DFT results

Within harmonic transition-state theory on RPBE//rev-vdW-DF2, the HCHO* → HCO* + H* step on the (0001) facet of Ru precovered with 2.9 TMM per nm² (1.02 nm² cell, tmm: trimethylenemethane) (remark: an adsorbed state may be short-lived) is found to have a 300 °C reverse rate constant per site at unit coverages, log10(k/s⁻¹) of 9.3.